First-principles data

We ran DFT (PBEsol) on SnSi2S6 in C2 and found that its density is 2.958 g/cm³, its mean distance to the nearest neighbour is 2.167 Å, its lattice constant a is 10.80 Å, its lattice constant b is 5.567 Å, its lattice constant c is 6.865 Å and its β of the conventional cell is 92.33 °.
We ran DFT (PBE) on CsRbSnI6 in F-43m and found that its shear modulus (Hill average) is 3.43 GPa, its Young's modulus (Hill average) is 8.92 GPa, its highest zone-centre vibration of the computed cell is 150.9 cm⁻¹ and its Poisson's ratio (Hill average) is 0.299.
We ran DFT (r2SCAN) on a neutral O interstitial in ZrMoN2 in P-6m2 (32-atom cell) and found that its density of states within about 0.4 eV of the Fermi level is 0.391 states/eV per atom.
We ran DFT (PBE) on CdHg3Te4 in P-43m and found that its density is 6.920 g/cm³, its mean distance to the nearest neighbour is 2.875 Å, its lattice constant a is 6.648 Å, its mean distance from Hg to its 4 nearest neighbours is 2.881 Å and its mean distance from Cd to its 4 nearest neighbours is 2.872 Å.